Computed values

At the B2GP-PLYP-D3(BJ)//ωB97X-D3(BJ) level, gaseous TaFCl2⁻ (doublet, anion of: dichlorofluorotantalum) shows an electronic energy of the quartet relative to the doublet of 0.31 eV.
At the PBE0-D3(BJ)//ωB97X-D3(BJ) level, gaseous WO2⁻ (doublet, anion of: tungsten dioxide) shows an electronic energy of the quartet relative to the doublet of 0.07 eV.
At the r2SCAN-D4//ωB97X-D3(BJ) level, gaseous Nb(NtBu)(NEt2)⁻ (doublet, anion of: (tert-butylimido)(diethylamido)niobium) (remark: a ground state's spin is unsure) shows an electronic energy of the quartet relative to the doublet of -0.10 eV.
At the ωB97M-V//ωB97X-D3(BJ) level, gaseous Mo(CO)2(NH3)⁻ (doublet, anion of: amminedicarbonylmolybdenum) shows an electronic energy of the quartet relative to the doublet of 0.23 eV.
At the r2SCAN-D4//ωB97X-D3(BJ) level, gaseous RuF3Cl⁺ (doublet, cation of: chlorotrifluororuthenium) (remark: a ground state's spin is unsure) shows an electronic energy of the quartet relative to the doublet of -0.03 eV.
At the r2SCAN-D4//ωB97X-D3(BJ) level, gaseous RhCl2(NH2)⁻ (doublet, anion of: amidodichlororhodium) shows an electronic energy of the quartet relative to the doublet of 0.47 eV.
At the r2SCAN-D4//ωB97X-D3(BJ) level, gaseous TiCl(OH)⁻ (doublet, anion of: chloro(hydroxo)titanium) shows an electronic energy of the quartet relative to the doublet of 0.04 eV.
According to ωB97M-V//ωB97X-D3(BJ), gaseous TiF2(NH3)⁻ (doublet, anion of: amminedifluorotitanium) (remark: spin-contaminated) has an electronic energy of the quartet relative to the doublet of 0.20 eV.
At the ωB97M-V//ωB97X-D3(BJ) level, gaseous MoCp(CO)2 (name: dicarbonyl(cyclopentadienyl)molybdenum) shows an electronic energy of the quartet relative to the doublet of 0.15 eV.
At the B2GP-PLYP-D3(BJ)//ωB97X-D3(BJ) level, gaseous RuS3⁻ (doublet, anion of: ruthenium trisulfide) (remark: spin-contaminated) shows an electronic energy of the quartet relative to the doublet of 0.22 eV.
According to r2SCAN-D4//ωB97X-D3(BJ), gaseous Zr(MeCp)(OMe)⁻ (doublet, anion of: methoxo(methylcyclopentadienyl)zirconium) (remark: a ground state's spin is unsure) has an electronic energy of the quartet relative to the doublet of 0.00 eV.
According to PBE0-D3(BJ)//ωB97X-D3(BJ), gaseous RuHF3⁺ (doublet, cation of: trifluorohydridoruthenium) has an electronic energy of the quartet relative to the doublet of 0.36 eV.
According to ωB97M-V//ωB97X-D3(BJ), gaseous Rh(CO)(NO)⁺ (doublet, cation of: carbonyl(nitrosyl)rhodium) has an electronic energy of the quartet relative to the doublet of 0.48 eV.
According to ωB97M-V//ωB97X-D3(BJ), gaseous RuMeCl3⁻ (doublet, anion of: trichloro(methyl)ruthenium) (remark: a ground state's spin is unsure) has an electronic energy of the quartet relative to the doublet of 0.06 eV.
According to ωB97M-V//ωB97X-D3(BJ), gaseous Ni(NH2)2⁺ (doublet, cation of: diamidonickel) (remark: a ground state's spin is unsure; spin-contaminated) has an electronic energy of the quartet relative to the doublet of 0.06 eV.
At the r2SCAN-D4//ωB97X-D3(BJ) level, gaseous B(PH3) (name: (phosphine)boron) (remark: a ground state's spin is unsure) shows an electronic energy of the quartet relative to the doublet of -0.05 eV.